{"formula": "single interstitial K atom in a-Sc₂O₃", "case": "in charge state +1, mean value across supercells", "xc": "r2SCAN meta-GGA", "remark": "a learned potential made the glass", "Bader charge of K (at the start of migration) [e]": 0.80, "net spin moment (at the start of migration) [μB]": 0.0, "distance from K to its nearest atom (at the start of migration) [Å]": 2.44, "strain energy of the glass (at the start of migration) [eV]": 1.04}
{"formula": "Ti₂AlC", "sg": "#194", "case": "K on the Al site", "xc": "r2SCAN meta-GGA", "Bader charge of K [e]": 0.44, "magnetic moment of K [μB]": 0, "relaxation volume [Å³]": 11.8, "shortest K-Ti distance [Å]": 2.97, "shortest K-Al distance [Å]": 3.21, "shortest K-C distance [Å]": 3.83}